compound	space group	theory	computed Eg^dir [eV]	computed SOC-corrected band gap [eV]
monoclinic SrGe(PO₄)₂	C2/m	DFT-HSE06	6.59	6.43